First-principles data

At the r²SCAN level, ZrSi$_5$N$_8$ [I$\bar{4}$] shows a direction-averaged optical dielectric constant of 5.053.
At the GGA-PBEsol level, O3-sodium cobalt oxide (uniaxially strained by +3% along [1$\bar{1}$00]) (remark: doubtful) shows a direction-averaged optical dielectric constant of 8.523 and an orientationally averaged refractive index in the long-wavelength limit of 2.920.
According to r2SCAN+D3(BJ)-ATM, Mo$_4$Se$_5$Te$_3$ [Pm] (remark: doubtful) has a direction-averaged optical dielectric constant of 13.79 and an orientationally averaged refractive index in the long-wavelength limit of 3.714.
At the GGA-PBE level, wurtzite copper(I) iodide (uniaxially strained by -0.8% along [0001]) (remark: doubtful) shows a direction-averaged optical dielectric constant of 6.186 and an orientationally averaged refractive index in the long-wavelength limit of 2.487. In experiments on unstrained CuI (F-43m), the electronic permittivity is 5.5 (optical dielectric constant). In experiments on unstrained CuI (phase not stated), the refractive index is 2.346 (at 589 nm, cubic form).
At the GGA-PBE level, TlCl [F-43m] shows a direction-averaged optical dielectric constant of 2.890, an orientationally averaged refractive index in the long-wavelength limit of 1.700 and a birefringence (n$_e$ − n$_o$) of 0.000. Experimentally, TlCl (Pm-3m) has an electronic permittivity of 5.1 (table mostly at 300 K) and a refractive index of 2.193 (single crystal).
According to GGA-PBEsol, cubic hafnium(IV) nitride [I$\bar{4}$3d] (remark: doubtful) has a direction-averaged optical dielectric constant of 11.52 and an orientationally averaged refractive index in the long-wavelength limit of 3.394.
According to GGA-PBEsol, marcasite-type osmium diphosphide [Pnnm] (uniaxially strained by -1% along [100]) (remark: doubtful) has a direction-averaged optical dielectric constant of 17.99 and an orientationally averaged refractive index in the long-wavelength limit of 4.241.
At the GGA-PBEsol level, Cd$_3$ZnS$_4$ [P$\bar{4}$3m] ((001) plane strained biaxially by +0.5%) (remark: doubtful) shows a direction-averaged optical dielectric constant of 6.369.
At the LDA level, greenockite (cadmium sulfide) (remark: doubtful) shows a direction-averaged optical dielectric constant of 6.587 and an orientationally averaged refractive index in the long-wavelength limit of 2.566. In experiments on CdS (P63mc), the electronic permittivity is 5.27 (298 K) and the refractive index is 2.529 (wurtzite).
At the GGA-PBE level, Mg$_2$CdZnO$_4$ [P3m1] (remark: doubtful) shows a direction-averaged optical dielectric constant of 4.358 and an orientationally averaged refractive index in the long-wavelength limit of 2.088.
At the GGA-PBEsol level, Li4PCl [R-3m] (remark: doubtful) shows a direction-averaged optical dielectric constant of 4.804 and an orientationally averaged refractive index in the long-wavelength limit of 2.192.
At the GGA-PBE level, ZnO [P42/mnm] (+1% biaxial strain in the (001) plane, other dimensions held) (remark: doubtful) shows a direction-averaged optical dielectric constant of 5.306 and an orientationally averaged refractive index in the long-wavelength limit of 2.303. When unstrained ZnO (P63mc) is measured, the electronic permittivity is 3.7 (optical frequencies). When unstrained ZnO (wurtzite, P63mc) is measured, the refractive index is 2.008 (one of two listed values).